LC-ωPBE predicts that a Ge3≡Ge• dangling bond near the GeO2/Ge(111) interface (1.0 Å into the Ge from interface 1, total charge 0, reaction: Ge• + H2 → Ge-H + H) (remark: one path at one site in one model; the released atom ends up bonded, not free; may include a change elsewhere in the stack; the reactants have a lower arrangement; not checked against measurements) has an E_IS relative to neutral DB + H2(g) of 0.45 eV.

LC-ωPBE gives the C_2O≡Si• center near the SiO2/3C-SiC(001) interface (0.7 Å into the 3C-SiC from interface 1, total charge 0, reaction: Si• + H2 → Si-H + H) (remark: one path at one site in one model; the same calculation in HSE06 missed its lab check) an E_IS relative to neutral DB + H2(g) of 0.31 eV, a saddle-point energy relative to the neutral dangling bond and H2 at infinite separation of 1.00 eV, a final-state energy relative to the isolated neutral dangling bond and gas-phase H2 of 0.87 eV and an E(separated products) − E(separated reactants) of 0.67 eV.